Simulation summary

crystal; space group; system; functional; result
(001) SrIrO4 surface; Pbcm, orthorhombic; terminated by a half-occupied layer of IrO over O; r²SCAN; "on-site magnetic moment μ of the outermost Ir atoms 0.24 μ_B; on-site magnetic moment μ of the outermost O atoms 0.03 μ_B"
(001) TaVO4 surface; P2/c, monoclinic; terminated by 2 O over TaV; r²SCAN+U; on-site magnetic moment μ of the outermost V atoms 1.48 μ_B
(111) L12 Mn3Rh surface; -; terminated by Mn3Rh over Mn3Rh; r²SCAN; on-site magnetic moment μ of the outermost Mn atoms 4.02 μ_B
(10-10) HfMn2 surface; P63/mmc, hexagonal; terminated by Mn over 2 Hf; r²SCAN; on-site magnetic moment μ of the outermost Mn atoms 3.93 μ_B
post-perovskite Fe2O3; Cmcm; (001) surface, ending in half a plane of FeO over O; r²SCAN+U; on-site magnetic moment μ of the outermost Fe atoms 3.78 μ_B
CuCrHfS4; Imma; (110) surface, ending in half a plane of Cu over S; r²SCAN; on-site magnetic moment μ of the outermost Cr atoms 2.69 μ_B
(100) Sr2GaWO6 surface; P21/c, monoclinic; terminated by a half-occupied layer of Ga over O; r²SCAN+U; on-site magnetic moment μ of the outermost W atoms 0.00 μ_B
(201) Li2FeBr4 surface; Cmmm, orthorhombic; terminated by Br over Li2FeBr2; r²SCAN+U; on-site magnetic moment μ of the outermost Fe atoms 3.62 μ_B
CuCrO2; P63/mmc; (11-20) surface, ending in CuCrO2 over CuCrO2; r²SCAN+U; on-site magnetic moment μ of the outermost Cr atoms 2.34 μ_B
PtAu(SO4)2; C2/m; (10-1) surface, ending in O over 3 O; r²SCAN; on-site magnetic moment μ of the outermost Pt atoms 0.45 μ_B
Rb2Pt3US6; Fmmm; (011) surface, ending in 2 S over RbS; r²SCAN; on-site magnetic moment μ of the outermost U atoms 1.26 μ_B
(001) U2SbN2 surface; I4/mmm, tetragonal; terminated by a half-occupied layer of Sb over U; r²SCAN; on-site magnetic moment μ of the outermost U atoms 1.35 μ_B
(011) Ba4Fe3Se10 surface; P21/c, monoclinic; terminated by Ba over Se; r²SCAN+rVV10; on-site magnetic moment μ of the outermost Fe atoms 3.50 μ_B
(010) BaFe3(PO4)3 surface; Imma, orthorhombic; terminated by a half-occupied layer of O over a half-occupied layer of BaPO2, a half-occupied layer of O and FeO2; r²SCAN+U; on-site magnetic moment μ of the outermost Fe atoms 3.40 μ_B
(001) Nb2Cr2C3 surface; C2/m, monoclinic; terminated by Cr over C; r²SCAN; on-site magnetic moment μ of the outermost Cr atoms 2.21 μ_B
rhodonite (CaMn4Si5O15); -; (01-1) face, terminated by a half-occupied layer of O over Mn (out of MnO), O (out of MnO), a half-occupied layer of O and Si; r²SCAN+U; on-site magnetic moment μ of the outermost Mn atoms 4.03 μ_B
Sc2Cr3Si4; P41212; (110) surface, ending in Sc4CrSi4 over 2 Si; r²SCAN; on-site magnetic moment μ of the outermost Cr atoms 3.13 μ_B
(100) manganese aluminum boride surface; P4/mbm, tetragonal; terminated by Mn over B; r²SCAN; on-site magnetic moment μ of the outermost Mn atoms 2.91 μ_B
(011) MgZnRhO4 surface; Imma, orthorhombic; terminated by a half-occupied layer of Rh over Zn; r²SCAN; on-site magnetic moment μ of the outermost Rh atoms 0.16 μ_B
(001) GaV2O5 surface; C2/c, monoclinic; terminated by a half-occupied layer of V over O; r²SCAN+U; on-site magnetic moment μ of the outermost V atoms 0.59 μ_B
(010) Y2CrS4 surface; Pca21, orthorhombic; terminated by S (out of YCrS3) over YCrS2 (out of YCrS3) and Y; r²SCAN; on-site magnetic moment μ of the outermost Cr atoms 3.32 μ_B
(01-12) molybdenum trifluoride surface; R-3c, rhombohedral; terminated by a half-occupied layer of F over F and Mo; r²SCAN+U; on-site magnetic moment μ of the outermost Mo atoms 1.71 μ_B
(100) orthorhombic GdVO3 surface; -; terminated by 2 O over Gd; r²SCAN+U; "on-site magnetic moment μ of the outermost Gd atoms 6.80 μ_B; on-site magnetic moment μ of the outermost V atoms 1.42 μ_B"
Co5Si; Pmmn; (010) surface, ending in half a plane of CoSi over 2 Co; r²SCAN; on-site magnetic moment μ of the outermost Co atoms 1.89 μ_B